At the DFT (PBEsol) level, FeTi2Si2 in P4/mbm (+1% biaxial strain in the (100) plane) shows a density of states within about 0.2 eV of the Fermi energy of 0.633 states/eV per atom, a spin polarization ratio near the Fermi energy of -14.27 %, a maximum local spin moment of 0.874 Bohr magnetons, a total energy per atom referenced to zero strain of 2.152 meV per atom and a mean in-plane stress (negative in compression) of 2.803 GPa. According to DD-PBE0, trigonal Cu2TiF6 in P-31m, no. 162 has a computed band-gap energy of 1.60 eV.